Calculated properties

Formula & Space group & Functional & Remark & Result \\
\hline
LaYRh2In4 & Amm2 & DFT (r2SCAN) & - & stiffness coefficient c11 104 GPa; stiffness coefficient c12 90.4 GPa; stiffness coefficient c13 68.4 GPa; stiffness coefficient c22 128 GPa; stiffness coefficient c23 61.3 GPa; stiffness coefficient c33 135 GPa \\
rozenite (FeSO4·4H2O) & - & r2SCAN+U+rVV10 & - & electric field gradient (EFG) Vzz at iron nuclei 20.3 ×10²¹ V/m²; Fe-site field-gradient asymmetry parameter 0.25; electric field gradient (EFG) Vzz at sulfur nuclei -0.95 ×10²¹ V/m²; S-site field-gradient asymmetry parameter 0.92; abs(CQ) for S 1.59 MHz; highest-frequency S NQR line 0.901 MHz \\
monoclinic Np1 Pa2 Rb3 Te6 & C2/m & r2SCAN+rVV10 & - & atomic volume 38 Å³/atom \\
rhombohedral Ba1 Cu3 & R-3m & DFT (r2SCAN) & - & volume-normalised absorption cross-section of a small spherical particle in water over 400–700 nm 23 μm²/μm³; volume-normalised absorption cross-section of a small spherical particle in water over 700–1350 nm 6.8 μm²/μm³ \\
AuRh2S4 & Fd-3m & DFT (r2SCAN) & metallic, and in good metals electrons carry most of the heat & B/G 5.65; compressional wave velocity 4.63 km/s; transverse speed of sound 1.75 km/s; average sound velocity 1.99 km/s; TD 226 K; minimal lattice thermal conductivity (k_min) 0.66 W m⁻¹ K⁻¹ \\
orthorhombic Ir1 O7 Y3 & Cmcm & DFT (r2SCAN) & - & stiffness coefficient c44 88.9 GPa; stiffness coefficient c55 84.8 GPa; stiffness coefficient c66 29.5 GPa \\
orthorhombic Cu1 K2 Sb1 & Cmcm & r2SCAN+rVV10 & - & effective mass of electrons 0.44 mₑ \\
monoclinic I6 S2 Sn5 & C2/m & r2SCAN+rVV10 & - & enthalpy of formation -0.5 eV/atom \\
monoclinic Se1 Sn1 Te2 Y4 & P2/m & r2SCAN+rVV10 & - & volume-normalised absorption cross-section of a small spherical particle in water over 400–700 nm 17 μm²/μm³; volume-normalised absorption cross-section of a small spherical particle in water over 700–1350 nm 14 μm²/μm³ \\
orthorhombic Ga1 Ni1 Sm1 & Pnma & DFT (r2SCAN) & - & real part of the dielectric function at 633 nm -0.69; imaginary permittivity ε″ at 633 nm 22 \\
Ga4AsP3 & P-43m & DFT (r2SCAN) & - & effective mass of electrons 0.39 mₑ \\
Sc3Ni4Sn4 & Immm & DFT (r2SCAN) & - & Sc 3d orbital occupancy per atom 1.9; occupied Sc 3d band center relative to the Fermi level -2.04 eV; Ni 3d orbital occupancy per atom 9.0; occupied Ni 3d band center relative to the Fermi level -1.75 eV; Sn 5s orbital occupancy per atom 1.4; occupied Sn 5s band center relative to the Fermi level -8.18 eV \\